First-principles data

A 2D slab of chromium selenide bromide (CrSeBr) (No. 156) (thickness 1 layer) was studied in rMS-RPBEl (remark: doubtful: it includes the strain energy of another functional's geometry), where its E_form equals -0.74 eV/atom. The (0001) surface of Mg4Pt2Ag (R-3m) (14.2 Å film) was studied in r²SCAN+SOC, where its DOS near EF (about ±0.2 eV) equals 0.347 states/eV per atom. A 2D slab of ZrPt2S2Se4 (No. 8) (thickness 1 layer) was studied in sX-LDA, where its calculated direct band gap equals 1.414 eV. A (100)-oriented surface of dicalcium stannate (Ca2SnO4) (No. 55) (t_film = 5.7 Å) was studied in HSE06 hybrid DFT, where its mean nearest-neighbor separation equals 2.100 Å, its z_max − z_min of the slab's atomic positions equals 4.891 Å and its separation of the closest pair of atoms equals 1.966 Å. A (010)-oriented surface of thallium manganese trichloride (TlMnCl3) (No. 62) (t_film = 5.6 Å) was studied in r2SCAN meta-GGA, where its VBM depth below vacuum equals 6.51 eV. Within DFT (PBEsol), a neutral Ta-on-W antisite (8-fold site) in TaW2Mo4 (I4mm) (35-atom cell, from the pure elements) is found to have an energy of formation of -0.48 eV. Rubidium incorporated on the cesium sublattice (RbCs) in cesium calcium tribromide (CsCaBr3) (No. 63) (1 of 6 replaced) was studied in DSH (remark: doubtful: the step to a band edge, which was taken from another method's bands, may not hold here), where its calculated maximum bandgap in the neighbourhood of the Fermi energy equals 7.248 eV and its calculated electronic gap between occupied and empty levels equals 7.248 eV. A 2D slab of ordered WS1.5Te0.5 (No. 12) (thickness 1 layer) was studied in PET-MAD-S 1.6+D3(BJ) (machine-learned potential), where its E_form equals -0.67 eV/atom.